With r2SCAN, we obtain for an In atom (bonded to 4 O; to 5 O without the defect; 3.35 Å from the defect) at interstitial H (charge +1; as a hydroxyl; nearest metals In at 2.6 Å, In at 2.6 Å, Zn at 2.7 Å, In at 2.8 Å and In at 3.3 Å) in amorphous In-Ga-Zn oxide (In:Ga:Zn = 10:1:1) (remark: such values missed their lab check, which had only other elements; a learned potential made the glass) a ¹¹⁵In quadrupolar coupling constant C_Q of 242 MHz and a quadrupolar asymmetry of 0.88.

With HSE06 on r²SCAN geometries, we obtain for an In atom (with a share of the trapped electrons; neighbours O at 2.11, 2.14, 2.17 and 2.19 Å; nearest metal In at 2.92 Å; 4.39 Å from the defect) at interstitial H (charge -1; as a hydroxyl; nearest metals Zn at 2.5 Å, Zn at 2.6 Å, Zn at 2.6 Å, In at 2.7 Å and In at 2.8 Å) in amorphous In-Zn mixed oxide with a molar In-to-Zn ratio of 2:1 (remark: such values missed their lab check, which had only other elements; a learned potential made the glass; it may ionize in a larger cell; metals trap two of the electrons, and in HSE06 such forms are almost never as stable as charge +1) a ¹¹⁵In quadrupolar coupling constant C_Q of 146 MHz and a quadrupolar asymmetry of 0.32.

With HSE06 on r²SCAN geometries, we obtain for an In atom (bonded to 6 O; 2.58 Å from the defect) at an O vacancy (charge +2; the missing O was bonded to 3 In and 1 Ga; nearest metals Ga at 1.8 Å, In at 2.1 Å, In at 2.1 Å, In at 2.6 Å and Ga at 3.8 Å) in amorphous In-Ga mixed oxide with a molar In-to-Ga ratio of 2:1 (remark: such values missed their lab check, which had only other elements; a learned potential made the glass; includes a lasting rearrangement of the glass) a ¹¹⁵In quadrupolar coupling constant C_Q of -78 MHz.

With LAK on r²SCAN geometries, we obtain for an In atom (bonded to 6 O; 3.79 Å from the defect) at interstitial H (charge +1; as a hydroxyl; nearest metals Ga at 2.5 Å, In at 2.6 Å, In at 2.7 Å, In at 2.8 Å and In at 2.8 Å) in amorphous In-Ga-Zn oxide (In:Ga:Zn = 3:2:1) (remark: such values missed their lab check, which had only other elements; a learned potential made the glass) a ¹¹⁵In quadrupolar coupling constant C_Q of 167 MHz.

With r²SCAN with semicore states, we obtain for an In atom (bonded to 6 O at 2.13 to 2.21 Å) in amorphous phase of In-Ga-Zn-O with 5:1:6 cation stoichiometry (sample 6, generated by quenching, no defect introduced) (remark: such values missed their lab check, which had only other elements; a learned potential made the glass) a ¹¹⁵In quadrupolar coupling constant C_Q of 123 MHz.

With r2SCAN, we obtain for an In atom (bonded to 5 O; 3.95 Å from the defect) at interstitial H (charge -1; as a hydroxyl; nearest metals Ga at 2.4 Å, Ga at 2.5 Å, In at 2.6 Å, In at 2.7 Å and Zn at 3.2 Å) in amorphous In-Ga-Zn oxide (In:Ga:Zn = 3:1:2) (remark: such values missed their lab check, which had only other elements; a learned potential made the glass; it may ionize in a larger cell; metals trap two of the electrons, and in HSE06 such forms are almost never as stable as charge +1) a ¹¹⁵In quadrupolar coupling constant C_Q of -84 MHz and a quadrupolar asymmetry of 0.65.

With r2SCAN, we obtain for an In atom (bonded to 6 O; 2.84 Å from the defect) at an O vacancy (charge +2; the missing O was bonded to 1 In and 3 Ga; nearest metals Ga at 1.8 Å, Ga at 2.3 Å, In at 2.8 Å, Ga at 3.2 Å and Ga at 3.5 Å) in amorphous In-Ga oxide (In:Ga = 1:2) (remark: such values missed their lab check, which had only other elements; a learned potential made the glass) a ¹¹⁵In quadrupolar coupling constant C_Q of 317 MHz and a quadrupolar asymmetry of 0.81.

With LAK on r²SCAN geometries, we obtain for an In atom (bonded to 6 O at 2.08 to 2.31 Å) in amorphous In-Zn mixed oxide with a molar In-to-Zn ratio of 1:2 (sample 6, generated by quenching, no defect introduced) (remark: such values missed their lab check, which had only other elements; a learned potential made the glass) a ¹¹⁵In quadrupolar coupling constant C_Q of -198 MHz.

With r2SCAN, we obtain for an In atom (with a share of the trapped electrons; neighbours O at 2.07, 2.15, 2.23 and 2.62 Å; H at 2.18 Å; nearest metal In at 2.97 Å; 1.72 Å from the defect) at an O vacancy holding one H (charge -1; as H on metal; the missing O was bonded to 4 In; nearest metals In at 1.7 Å, In at 2.4 Å, In at 2.4 Å, In at 2.8 Å and Zn at 3.4 Å) in amorphous In-Zn oxide (In:Zn = 5:1) (remark: such values missed their lab check, which had only other elements; a learned potential made the glass; metals trap two of the electrons, and in HSE06 such forms are almost never as stable as charge +1) a ¹¹⁵In quadrupolar coupling constant C_Q of -284 MHz and a quadrupolar asymmetry of 0.39.

With r2SCAN, we obtain for an In atom (bonded to 6 O; 3.79 Å from the defect) at interstitial H (charge -1; as H on metal; nearest metals Zn at 1.6 Å, In at 1.9 Å, Ga at 2.8 Å, In at 2.9 Å and Ga at 3.0 Å) in amorphous In-Ga-Zn oxide (In:Ga:Zn = 4:1:1) (remark: such values missed their lab check, which had only other elements; a learned potential made the glass; usually not the lowest form at this charge; includes a lasting rearrangement of the glass) a ¹¹⁵In quadrupolar coupling constant C_Q of -223 MHz and a quadrupolar asymmetry of 0.84.

With HSE06 on r²SCAN geometries, we obtain for an In atom (bonded to 5 O; to 6 O without the defect; 3.23 Å from the defect) at an O vacancy holding two H (charge 0; as two H on metals; the missing O was bonded to 3 In; nearest metals In at 1.9 Å, In at 2.1 Å, In at 2.3 Å, In at 3.1 Å and Ga at 3.4 Å) in amorphous phase of In-Ga-Zn-O with 2:1:1 cation stoichiometry (remark: such values missed their lab check, which had only other elements; a learned potential made the glass) a ¹¹⁵In quadrupolar coupling constant C_Q of 271 MHz.

Calculations on an In atom (bonded to 5 O; to 6 O without the defect; 2.73 Å from the defect) at an O vacancy (charge +2; the missing O was bonded to 2 In, 1 Ga and 1 Zn; nearest metals Ga at 1.6 Å, Zn at 1.9 Å, In at 2.5 Å, In at 2.7 Å and In at 3.3 Å) in amorphous phase of In-Ga-Zn-O with 2:1:2 cation stoichiometry with r2SCAN (remark: such values missed their lab check, which had only other elements; a learned potential made the glass; includes a lasting rearrangement of the glass) yield a ¹¹⁵In quadrupolar coupling constant C_Q of -177 MHz and a quadrupolar asymmetry of 0.61.

With r²SCAN with semicore states, we obtain for an In atom (bonded to 4 O at 2.06 to 2.14 Å) in amorphous In2O3 (defect-free, quenched sample 6) (remark: such values missed their lab check, which had only other elements; a learned potential made the glass) a ¹¹⁵In quadrupolar coupling constant C_Q of 272 MHz.

Calculations on an In atom (bonded to 6 O at 2.15 to 2.26 Å) in amorphous In-Ga mixed oxide with a molar In-to-Ga ratio of 3:1 (sample 5, generated by quenching, no defect introduced) with r²SCAN with semicore states (remark: such values missed their lab check, which had only other elements; a learned potential made the glass) yield a ¹¹⁵In quadrupolar coupling constant C_Q of 121 MHz.

With r²SCAN with semicore states, we obtain for an In atom (bonded to 5 O at 2.05 to 2.23 Å) in amorphous phase of In-Ga-Zn-O with 2:3:1 cation stoichiometry (sample 3, generated by quenching, no defect introduced) (remark: such values missed their lab check, which had only other elements; a learned potential made the glass) a ¹¹⁵In quadrupolar coupling constant C_Q of 198 MHz.

Calculations on an In atom (bonded to 6 O; 3.83 Å from the defect) at an O vacancy with one H 2.8 Å away (charge -1; as H on metal; the missing O was bonded to 3 In; the metals nearest to the vacant site are In at 1.9 Å, In at 2.0 Å, In at 2.5 Å, In at 3.1 Å and In at 3.2 Å) in amorphous phase of In-Ga-Zn-O with 4:2:3 cation stoichiometry with LAK on r²SCAN geometries (remark: such values missed their lab check, which had only other elements; a learned potential made the glass; metals trap two of the electrons, and in HSE06 such forms are almost never as stable as charge +1) yield a ¹¹⁵In quadrupolar coupling constant C_Q of -283 MHz.